Computed values

| compound | symmetry | method | remark | ΔE_mix vs. I4/m Sn₄S₅ and I4/m Sn₄Se₅ [meV/atom] |
|---|---|---|---|---|
| SSe₄Sn₄ | Cm | PBEsol+D3(BJ) | doubtful: it includes the strain energy of another functional's geometry | 4.469 |